formula & functional & result \\
\hline
SrCl2 (111) with a Mg2Si (111) overlayer & r2SCAN+rVV10 with HSE06 band edges & valence band offset E_v(film) − E_v(substrate) 5.59 eV; conduction band offset E_c(film) − E_c(substrate) -0.52 eV \\
Al (001) on NaF (110) & r2SCAN+rVV10 with HSE06 band edges & n-type Schottky barrier height 1.89 eV \\